First-principles data

Calculations on a neutral Te vacancy (site 3 of 5) in Ti3Te5 (P-1) (32-atom cell, Te-rich) with BEEF-vdW (remark: doubtful: it includes the strain energy of another functional's geometry) yield a formation enthalpy of 2.6 eV.

With PET-OMAD-S+D3(BJ) (machine-learned potential), we obtain for Si₅C₃ (I-42m) a volume per atom of 12 A^3/atom.

With MACE-MPA-0 (machine-learned potential), we obtain for the (110) surface of ZrIrCoZn (F-43m) (6.5 Å film) a surface energy of 1.7 J/m2.

Calculations on the (001) face of mercury sulfide (HgS) (P4₂/mnm) (12.5 Å film) with DFT-HSE06 yield an electron affinity of 4.9 eV.

With DFT-PBEsol, we obtain for Re substituting for Ni (Re_Ni) in L12 Ni₃Fe (Pm-3m) (1 in 24) an energy of substitution of 0.7 eV.

Calculations on intermetallic Nb₈W(110) (I4/mmm) (20.8 Å film) with DFT-r2SCAN yield a density of electronic states g(E) within roughly 0.2 eV on either side of the Fermi level of 1.236 states/eV per atom.

With DFT-PBEsol, we obtain for SrMg2CrN4 (Pmn21) a volume per atom of 14 A^3/atom.

Calculations on intermetallic V₂MoMn(110) (Fm-3m) (6.2 Å film) with optB86b-vdW yield a computed bandgap of 0.0 eV.